DFT results

Calculations on the complex formed by Hf incorporated on the Si sublattice and interstitial H in α-quartz silica in P3_221 with PBE0 yield a (+/-) transition level above the valence band of 5.26 eV.
Calculations on interstitial H in orthorhombic magnesium tantalate in Pbcn with HSE06 (remark: further charges may be stable) yield a (+/-) transition level above the valence band of 4.84 eV and a (+/-) transition level below the conduction band of 0.92 eV.
With HSE06, we obtain for Mn on Zn's site in ZnInGaO4 in R3m a (3+/2+) triple donor level above the valence band of 0.38 eV, a (3+/2+) triple donor level below the conduction band of 2.65 eV, a (2+/+) double donor level above the valence band of 0.64 eV, a (2+/+) double donor level below the conduction band of 2.38 eV, a (+/0) donor level above the valence band of 2.10 eV and a (+/0) donor level below the conduction band of 0.93 eV.
With HSE06, we obtain for Si incorporated on the Al sublattice in cubic Al8SbAs7 in F-43m (16e Wyckoff site, (x, y, z) = (0.13, 0.13, 0.13)) a (+/0) donor level above the valence band of 1.66 eV and a (+/0) donor level below the conduction band of 0.04 eV.
Calculations on interstitial H in 10H-zinc sulfide with r2SCAN with HSE06 band edges yield a (+/-) transition level above the valence band of 2.14 eV and a (+/-) transition level below the conduction band of 1.24 eV.
Calculations on Zr incorporated on the La sublattice in monoclinic La2GaN3 in C2/c (8f (0.24, 0.21, 0.85)) with HSE06 (remark: further charges may be stable) yield a (+/0) donor level above the valence band of 2.49 eV and a (+/0) donor level below the conduction band of 0.14 eV.
Calculations on Zr incorporated on the Sc sublattice in ReO3-type scandium fluoride with r2SCAN with HSE06 band edges yield a (+/0) donor level above the valence band of 7.68 eV and a (+/0) donor level below the conduction band of 1.12 eV.
With r2SCAN+rVV10 with HSE06 band edges, we obtain for a vacant Te site in orthorhombic AgAlTeSe in I2_12_12_1 (remark: further charges may be stable) a (2+/0) transition level above the valence band of 0.51 eV, a (2+/0) transition level below the conduction band of 1.56 eV, a (0/2-) transition level above the valence band of 1.42 eV and a (0/2-) transition level below the conduction band of 0.65 eV.
With HSE06, we obtain for Ni incorporated on the Co sublattice in hexagonal silver cobalt oxide in P6_3/mmc a (+/0) donor level above the valence band of 0.40 eV, a (+/0) donor level below the conduction band of 2.36 eV, a (0/-) acceptor level above the valence band of 1.38 eV and a (0/-) acceptor level below the conduction band of 1.38 eV.
With r2SCAN with HSE06 band edges, we obtain for Si incorporated on the vanadium sublattice in zircon-type lutetium orthovanadate in I4_1/amd (remark: further charges may be stable) a (0/-) acceptor level above the valence band of 1.44 eV and a (0/-) acceptor level below the conduction band of 3.04 eV.
With r2SCAN, we obtain for the complex formed by Ge incorporated on the Al sublattice and the O self-interstitial in alpha-alumina in R-3c a (2+/+) double donor level above the valence band of 0.34 eV, a (+/-) transition level above the valence band of 2.88 eV and a (-/3-) transition level above the valence band of 5.26 eV.
Calculations on N incorporated on the O sublattice in tetragonal La2Ag2O2TeSe in P4mm with HSE06 yield a (0/-) acceptor level above the valence band of 0.03 eV and a (0/-) acceptor level below the conduction band of 2.02 eV.
Calculations on La incorporated on the Sr sublattice in tetragonal Sr2InTaO6 in I4/m with HSE06 (remark: The perfect crystal gains by a distortion that a defect or a carrier set off in another calculation, so it is probably unstable at 0 K, and these numbers are for the undistorted form) yield a (+/-) transition level above the valence band of 4.83 eV and a (+/-) transition level below the conduction band of 1.06 eV.
With r2SCAN, we obtain for Ga on Sn's site next to Zn on Sn's site in rutile SnO2 in P42/mnm (remark: the host may rearrange around Ga_Sn–Zn_Sn(0); the host may rearrange around Ga_Sn–Zn_Sn(-1)) a (0/-) acceptor level above the valence band of 0.43 eV.
With r2SCAN with HSE06 band edges, we obtain for a vacant O site in orthorhombic La4NiO8 in Cmmm (4j site at (0, 0.31, 0.5)) (remark: further charges may be stable; By its imaginary polar vibration the perfect crystal would distort at 0 K, and these numbers are for the undistorted form) a (2+/+) double donor level above the valence band of 1.10 eV and a (2+/+) double donor level below the conduction band of 1.09 eV.
With r2SCAN+rVV10 with HSE06 band edges, we obtain for Br on Se's site in Tl2HfSe3 in P21/m (site 2e at 0.13 0.25 0.69) a (+/0) donor level above the valence band of 1.01 eV and a (+/0) donor level below the conduction band of 0.01 eV.
With r2SCAN, we obtain for the complex formed by In incorporated on the Ga sublattice and the Ga self-interstitial in gallium nitride (remark: the host may rearrange around In_Ga–Ga_i(-1)) a (+/-) transition level above the valence band of 2.52 eV.
Calculations on a Te-on-Cd antisite defect in tetragonal CdBeTe2 in I-42d with HSE06 yield a (2+/+) double donor level above the valence band of 0.09 eV, a (2+/+) double donor level below the conduction band of 2.65 eV, a (+/0) donor level above the valence band of 0.49 eV, a (+/0) donor level below the conduction band of 2.24 eV, a (0/-) acceptor level above the valence band of 1.61 eV and a (0/-) acceptor level below the conduction band of 1.12 eV.
Calculations on Mo incorporated on the As sublattice in triclinic barium hexafluoroarsenate in P1 (1a position with (x, y, z) = (0.49, 0.54, 0.26)) with HSE06 yield a (+/0) donor level above the valence band of 3.68 eV, a (+/0) donor level below the conduction band of 4.38 eV, a (0/-) acceptor level above the valence band of 6.26 eV and a (0/-) acceptor level below the conduction band of 1.80 eV.
With HSE06, we obtain for interstitial La in LaY7O12 in C2/c a (3+/2+) triple donor level above the valence band of 4.43 eV, a (3+/2+) triple donor level below the conduction band of 1.13 eV, a (2+/+) double donor level above the valence band of 4.48 eV, a (2+/+) double donor level below the conduction band of 1.09 eV, a (+/0) donor level above the valence band of 4.90 eV and a (+/0) donor level below the conduction band of 0.67 eV.
With DD-RSH-CAM, we obtain for Nb incorporated on the W sublattice in monoclinic Sr3W2O9 in C2/c (remark: further charges may be stable) a (2+/+) double donor level above the valence band of 1.40 eV, a (2+/+) double donor level below the conduction band of 4.05 eV, a (+/-) transition level above the valence band of 1.83 eV and a (+/-) transition level below the conduction band of 3.63 eV.
With r2SCAN with HSE06 band edges, we obtain for interstitial H in orthorhombic Ti3GeO8 in C222 (remark: further charges may be stable) a (+/0) donor level above the valence band of 3.70 eV and a (+/0) donor level below the conduction band of 0.26 eV.
Calculations on a vacant Se site in monoclinic Ag2Ga2Te3Se in C2 with DD-RSH-CAM yield a (2+/0) transition level above the valence band of 0.29 eV, a (2+/0) transition level below the conduction band of 1.28 eV, a (0/-) acceptor level above the valence band of 0.91 eV, a (0/-) acceptor level below the conduction band of 0.66 eV, a (-/2-) double acceptor level above the valence band of 1.26 eV and a (-/2-) double acceptor level below the conduction band of 0.31 eV.
With r2SCAN with HSE06 band edges, we obtain for N incorporated on the O sublattice in monoclinic Ga2Si2O7 in P2_1/c (4e Wyckoff site, (x, y, z) = (0.1, 0.21, 0.31)) (remark: further charges may be stable) a (0/-) acceptor level above the valence band of 2.90 eV and a (0/-) acceptor level below the conduction band of 2.93 eV.